Simulation summary

DFT (r2SCAN) predicts that ordered Ni₂Ge₀.₅Si₀.₅(010) surface (space group Pmn2₁, no. 31) (5.0-Å-thick slab) (remark: doubtful: it includes the strain energy of another functional's geometry) has a specific surface energy of 2.0 J/m^2. PET-OMAD-S+D3(BJ) (machine-learned potential) predicts that the (010) surface of InGa3N4 (space group Cm) (8.2 Å film) has a specific surface energy of 2.0 J/m^2. revPBE gives ordered Ga₀.₆Al₀.₄P(112̄0) surface (space group R3m, no. 160) (7.8-Å-thick slab) (remark: doubtful: it includes the strain energy of another functional's geometry) a specific surface energy of 0.8 J/m^2. DFT-PBE predicts that PdCoO₂ delafossite(112̄0) surface (8.6-Å-thick slab) has a specific surface energy of 1.5 J/m^2. DFT (r2SCAN) predicts that the (010) surface of W3Mo2Si10 (space group Fmmm) (7.8 Å film) has a specific surface energy of 2.5 J/m^2. PET-OMAD-S (machine-learned potential) predicts that the (11-20) surface of La3ScGe3 (space group P-6m2) (7.0 Å film) has a specific surface energy of 0.9 J/m^2. PET-OMAD-S (machine-learned potential) gives hexagonal CsMgCl₃(112̄0) surface (space group P6₃/mmc, no. 194) (7.4-Å-thick slab) a specific surface energy of 0.1 J/m^2. DFT-PBE gives the (11-20) surface of In3PSb2 (space group P3m1) (6.8 Å film) a specific surface energy of 0.4 J/m^2.